First-principles data

crystal  symmetry  case  theory  remark  result  experimental value
ScSn3  P63/mmc, #194  Lu at the Sc position (Lu_Sc), 16.7% Lu doping  WC  -  average DOS within approximately ±0.4 eV of the Fermi level 0.577 states/eV per atom  -
fcc aluminum(111)  -  9.3 Å thick film  PBE  -  average DOS within approximately ±0.2 eV of the Fermi level 0.486 states/eV per atom  -
B2 ruthenium aluminide  Pm-3m, #221  Si at the Al position (Si_Al), 1 out of 16  r2SCAN  -  average DOS within approximately ±0.4 eV of the Fermi level 0.698 states/eV per atom  -
FeCoNi  I4mm  -  PBE  -  cell volume per atom 11.2 Å³/atom  -
3R-gallium(II) selenide  -  two-dimensional (2D) nanosheet, 2 monolayers  HSE06@PBE  -  CBM depth below vacuum 3.49 eV  GaSe (phase not stated): electron affinity 3.35 eV
AlAs  I-4m2  -  optB88-vdW  -  calculated bandgap 1.62 eV  AlAs (F-43m): band gap 2.16 eV (approximate)
AsNbPTa(010)  Imm2, #44  10.2 Å thick film  PET-OMat-S (machine-learned potential)  -  surface energy σ 2.40 J/m²  -
AsCd2MgP  P3m1, #156  -  PBEsol  -  bulk modulus B 63 GPa  -
Zn2SSe  P3m1  neutral O interstitial, 36-atom cell, from the pure elements  PW91  doubtful: it includes the strain energy of another functional's geometry  formation enthalpy 0.26 eV  -
C2VZr(10-10)  R-3m, #166  5.4 Å thick film  PBE  -  average DOS within approximately ±0.2 eV of the Fermi level 0.520 states/eV per atom  -
In3Ni2(10-10)  P-3m1, #164  7.5 Å thick film  r2SCAN  -  calculated bandgap 0.00 eV  -
Ge2IrNi  P21/m, #11  -  PBEsol  -  length of lattice vector a 5.265 angstrom; lattice constant b 3.603 angstrom; cell length c 6.101 angstrom; mass density 11.37 g/cc; average nearest-neighbor distance ⟨dNN⟩ 2.407 angstrom; conventional unit cell angle β 90.06 °  -